First-principles data

According to DFT-HSE06, a neutral Al interstitial in CsAlC2O6 (R-3) (40-atom cell) has a maximum host-atom displacement of 1.292 Å.
At the DFT-r2SCAN level, hexagonal As1 Bi1 K6 (112̄0) (P6̄m2) (5.9 Å thick film) shows an IP of 2.01 eV.
At the DFT-HSE06 level, the neutral V_{Cr} defect in rhombohedral C2 Cr1 O6 Rb1 (R3̄) (40-atom host supercell) shows a calculated largest energy gap near the Fermi level of 2.459 eV, a calculated energy gap between occupied and unoccupied states of 0.664 eV, a total magnetization of the cell of 6 Bohr magnetons and a maximum local spin moment of 2.174 Bohr magnetons.
At the DFT-HSE06 level, tetragonal Ba1 Ga2 Ir1 Pt1 (100) (P4/nmm) (6.6 Å thick film) shows a calculated electronic band gap of 0.00 eV.
According to MACE-MPA-0 (machine-learned potential), tetragonal Nb1 Ni1 Si1 (P4/nmm) has a C44 of 105.1 GPa, a Poisson's ratio (Voigt–Reuss–Hill average) of 0.298, a polycrystalline longitudinal sound velocity of 6.828 km/s, a transverse elastic wave velocity in the polycrystal of 3.662 km/s and a θD from the mean sound velocity of 508.2 K.
According to DFT-HSE06, the P_{S} defect (next to 3 Hg and 1 Zn) in trigonal Hg1 S3 Te1 Zn3 (P3m1) (substitution level 1/12) has a substitutional energy of 1.45 eV.
According to rVV10, rhombohedral Br6 Cu2 Te1 (R3̄) has a mean atomic volume of 28.6 Å^3/atom.
According to DFT-HSE06, a (010)-oriented film of Al3 Cu1 Ru2 (~12 Å slab cut parallel to {110} of the cubic parent structure, with Ir occupying the outermost Ru sites) has a work function φ of 4.70 eV.
At the DFT-PBEsol level, tetragonal Cd1 Ga2 Ge1 N4 (I4̄2m) (remark: doubtful) shows a static relative permittivity of 11.4.
According to mBJ, the In_{Al} defect (site 1 of 3) in monoclinic Al3 Ga3 P4 Sb2 (Cm) (substitution level 1/9) has a calculated largest energy gap near the Fermi level of 1.454 eV and a calculated energy gap between occupied and unoccupied states of 1.454 eV.
At the DFT-r2SCAN level, orthorhombic Al1 Au3 Sr2 (Pmm2) shows a density of electronic states g(E) within roughly 0.4 eV on either side of the Fermi level of 0.515 states/eV per atom, a modulus of rigidity (Hill average) of 17.48 GPa, a Young's modulus (Voigt–Reuss–Hill average) of 47.41 GPa, a Poisson's ratio (Voigt–Reuss–Hill average) of 0.356, a polycrystalline longitudinal sound velocity of 3.012 km/s and a transverse elastic wave velocity in the polycrystal of 1.425 km/s.
At the DFT-r2SCAN level, the neutral Al_{Mg} defect (next to 2 Cu and 10 Mg) in hexagonal Al1 Cu1 Mg14 (P6̄m2) (48-atom host supercell) shows an average outward movement of the atoms coordinating the defect site of -0.122 Å.